Computed values

Σ7 (111) twist grain boundary in diamond-cubic Si / DFT-PBEsol (remark: from thin grains and few k-points, so it can be tenths of an eV off; may depend on the cell's size) / energy of the highest occupied state relative to the bulk valence-band top: 0.03 eV / lowest unoccupied state relative to the bulk CB minimum: 0.21 eV